DFT results

GGA-PBEsol run on PbTe2 in Pa-3, (001) surface, 15.3 Å film finished: specific surface energy = 0.17 J/m^2
GGA-PBEsol run on Zn2HgTe3 in I-4m2, (100) surface plane, film thickness 6.6 Å finished: specific surface energy = 0.30 J/m^2
r2SCAN meta-GGA run on NiRb2S2 in Immm, (100) surface plane, film thickness 10.3 Å finished: specific surface energy = 0.75 J/m^2
r2SCAN meta-GGA run on RhZr2Mg in P4mm, (110) surface plane, film thickness 6.8 Å finished: specific surface energy = 1.67 J/m^2
EAM (force field) run on Ag5Pt7 in C2/m, (001) surface plane, film thickness 20.6 Å finished: specific surface energy = 2.21 J/m^2
GGA-PBEsol run on Zn6Zr5Y in Immm, (001) surface plane, film thickness 14.1 Å finished: specific surface energy = 1.85 J/m^2
PET-OMat-S (machine-learned potential) run on Pd3Ni in I4/mmm, (100) surface, 7.6 Å film finished: specific surface energy = 1.61 J/m^2
GGA-PBEsol run on MgKSbCl6 in P312, (11-20) surface plane, film thickness 6.7 Å finished: specific surface energy = 0.15 J/m^2
HSE06 hybrid DFT run on GaIn2La3 in P-3m1, (10-10) surface plane, film thickness 9.4 Å (remark: doubtful: it includes the strain energy of another functional's geometry) finished: specific surface energy = 0.90 J/m^2
r2SCAN+SOC run on Mo4Ta5Hf in P4/mmm, (101) surface plane, film thickness 12.6 Å (remark: doubtful: it includes the strain energy of another functional's geometry) finished: specific surface energy = 3.00 J/m^2
PET-OMat-S (machine-learned potential) run on CoCuInBi in Pmc21, (010) surface, 11.0 Å film finished: specific surface energy = 0.45 J/m^2
HSE06 hybrid DFT run on ZnAuLa2Si2 in P-6m2, (11-20) surface plane, film thickness 8.5 Å (remark: doubtful: it includes the strain energy of another functional's geometry) finished: specific surface energy = 1.27 J/m^2
GGA-PBEsol run on Mn3Fe4 in I4/mmm, (101) surface, 8.2 Å film finished: specific surface energy = 3.18 J/m^2
GGA-PBEsol run on In5Cl3I2 in C2/m, (010) surface plane, film thickness 4.8 Å finished: specific surface energy = 0.09 J/m^2
GGA-PBEsol run on ZrMgSe2 in P6_3/mmc, (11-20) surface plane, film thickness 9.3 Å finished: specific surface energy = 1.23 J/m^2
HSE12 run on Al2Pt5Mg in I4/mmm, (100) surface plane, film thickness 10.0 Å (remark: doubtful: it includes the strain energy of another functional's geometry) finished: specific surface energy = 1.82 J/m^2
r2SCAN meta-GGA run on Ni8Fe3 in C2/m, (001) surface plane, film thickness 8.6 Å finished: specific surface energy = 2.72 J/m^2
GGA-PBEsol run on GaPt6Ba2As in R-3m, (11-20) surface plane, film thickness 10.0 Å finished: specific surface energy = 1.02 J/m^2
HSE06 hybrid DFT run on SrGa5 in P6/mmm, (11-20) surface, 11.4 Å film (remark: doubtful: it includes the strain energy of another functional's geometry) finished: specific surface energy = 0.67 J/m^2
HSE06 hybrid DFT run on Pt2Mg5 in C2/c, (001) surface plane, film thickness 7.5 Å (remark: doubtful: it includes the strain energy of another functional's geometry) finished: specific surface energy = 1.25 J/m^2
SCAN run on tetragonal InAgSe2, (110) surface plane, film thickness 4.3 Å (remark: doubtful: it includes the strain energy of another functional's geometry) finished: specific surface energy = 0.31 J/m^2
r2SCAN meta-GGA run on Au2Nb in P6/mmm, (10-10) surface plane, film thickness 8.0 Å finished: specific surface energy = 2.02 J/m^2
HSE06 hybrid DFT run on Sr2Zn3 in Cmce, (110) surface, 7.4 Å film (remark: doubtful: it includes the strain energy of another functional's geometry) finished: specific surface energy = 0.60 J/m^2
vdW-DF3-opt1 run on SrRh2B2 in Fddd, (010) surface, 9.3 Å film (remark: doubtful: it includes the strain energy of another functional's geometry) finished: specific surface energy = 1.78 J/m^2